an Im-3m Na(100)/Pm-3m ZrRh3(100) stack was studied in r2SCAN+rVV10, where its work per unit area to separate the interface into two free surfaces equals 1.51 J/m2, its shortest distance across the interface equals 2.77 Å and its Φ(Na) − Φ(ZrRh3) equals -2.12 eV. R-3m Ba3As2O8(0001) on Fd-3m MgRh2O4(111) was studied in r2SCAN+rVV10, where its work per unit area to separate the interface into two free surfaces equals 1.90 J/m2, its shortest distance across the interface equals 2.00 Å and its potential step due to the interface dipole equals -1.35 eV. Within r2SCAN+rVV10, a P4/nmm NdOBr(001)/F-43m TiPtGe(110) stack is found to have a work per unit area to separate the interface into two free surfaces of 0.45 J/m2, a shortest distance across the interface of 2.72 Å and a potential step due to the interface dipole of -0.56 eV. a Pm-3m CoAl(110)/I4/m Nb5Te4(110) stack was studied in r2SCAN+rVV10, where its work per unit area to separate the interface into two free surfaces equals 1.58 J/m2, its shortest distance across the interface equals 2.43 Å and its Φ(CoAl) − Φ(Nb5Te4) equals 1.05 eV. Within r2SCAN+rVV10, a C2/m Ni3Sn4(100)/Cmcm BaCu4S3(010) stack (remark: this method failed a lab check: work of separation) is found to have a work per unit area to separate the interface into two free surfaces of 1.53 J/m2. a Pm-3n Mo3Si(100)/R-3m BaTiF6(01-12) stack was studied in r2SCAN+rVV10 (remark: this method failed a lab check: work of separation), where its work per unit area to separate the interface into two free surfaces equals 0.69 J/m2. Within r2SCAN+rVV10, I-43m Li3NbO4(100) on P42/ncm AuI(001) is found to have a work per unit area to separate the interface into two free surfaces of 0.28 J/m2, a shortest distance across the interface of 3.30 Å and a potential step due to the interface dipole of -0.01 eV. R-3m PdCoO2(01-12) on P-6m2 TaN(10-10) was studied in r2SCAN+rVV10, where its work per unit area to separate the interface into two free surfaces equals 2.65 J/m2, its shortest distance across the interface equals 1.99 Å and its Φ(PdCoO2) − Φ(TaN) equals -0.29 eV. Within r2SCAN+rVV10, a Fm-3m ScS(100)/Pm-3n W(100) stack is found to have a work per unit area to separate the interface into two free surfaces of 3.14 J/m2, a shortest distance across the interface of 2.49 Å and a Φ(ScS) − Φ(W) of -2.24 eV. Pnma Ni2Si(001) on Pm-3m YB6(110) was studied in r2SCAN+rVV10, where its work per unit area to separate the interface into two free surfaces equals 3.19 J/m2, its shortest distance across the interface equals 1.99 Å and its Φ(Ni2Si) − Φ(YB6) equals -0.96 eV. Within r2SCAN+rVV10, I-42d CdSnP2(110) on F-43m CdS(110) is found to have a reversible work per unit area to separate the interface into two free surfaces of 1.31 J/m2, a minimum film–substrate interatomic distance of 2.49 Å and an interface dipole barrier of -0.06 eV. P6/mmm MgB2(10-11) on I41/amd Sn(101) was studied in r2SCAN+rVV10, where its work per unit area to separate the interface into two free surfaces equals 1.51 J/m2, its shortest distance across the interface equals 2.40 Å and its Φ(MgB2) − Φ(Sn) equals -0.60 eV.